Calculated properties

PBE predicts that RbYTe2 (R-3m) has a mass per unit volume of 4.70 g cm⁻³, an E_hull (compound itself excluded from the hull) of -107 meV per atom and a cohesive energy of 3.86 eV per atom.
HSE06 gives anti-CdCl2-type cesium monoxide a calculated energy band gap of 2.27 eV. Experimentally, it has a band gap of 2.0 eV (approximate).
r2SCAN+U fit to orders, mean field gives NbVF₆ (P1̄, No. 2) a mean-field Curie temperature from energy mapping of 70 K.
r2SCAN+rVV10 gives AgFeCrF7 (Cc) a heat of formation of -2.54 eV per atom.